Computed values

Zr2N (space group I4_1/amd, tetragonal) was studied in DFT (PBEsol), where its mean atomic volume equals 16 A^3/atom.
Hf4NO (space group P21/c) was studied in r2SCAN meta-GGA, where its mean atomic volume equals 15 A^3/atom.
Within DFT (PBEsol), chalcopyrite BeGeAs2 is found to have a mean atomic volume of 20 A^3/atom.
Within PET-OMat-S (machine-learned potential), K5AuCl4 (space group C2/m, monoclinic) is found to have a mean atomic volume of 34 A^3/atom.
Sc2BiSbO8 (space group Cmmm, orthorhombic) was studied in HSE06 hybrid DFT, where its mean atomic volume equals 12 A^3/atom.
tetragonal copper cadmium germanium selenide was studied in DFT-LDA, where its mean atomic volume equals 22 A^3/atom.
Within r2SCAN+D3(BJ), Y4InSe2S (space group I4/mmm, tetragonal) is found to have a mean atomic volume of 24 A^3/atom.
Within r2SCAN meta-GGA, Ca4La (space group R-3m) is found to have a mean atomic volume of 42 A^3/atom.
Within r2SCAN+SOC, Ta8Rh (space group I4/mmm, tetragonal) is found to have a mean atomic volume of 17 A^3/atom.
Within PET-OMat-S (machine-learned potential), MnPdCo5Ni (space group Amm2, orthorhombic) is found to have a mean atomic volume of 12 A^3/atom.
V2Ru (space group Cmcm, orthorhombic) was studied in SevenNet-0 (machine-learned potential), where its mean atomic volume equals 14 A^3/atom.
Cu2Ag3 (space group C2/m, monoclinic) was studied in r2SCAN meta-GGA, where its mean atomic volume equals 15 A^3/atom.